DFT results

## ordered InSe₀.₅S₀.₅ in P3m1, at 3 GPa
PBE+D3(BJ) results
atomic volume: 26 Å³ per atom

## ordered Ta₀.₅Nb₀.₅ in Cmmm, +0.75% shear strain between [010] and [001]
PBEsol results
remark: without LO-TO splitting
highest optical phonon frequency at Γ: 168 cm-1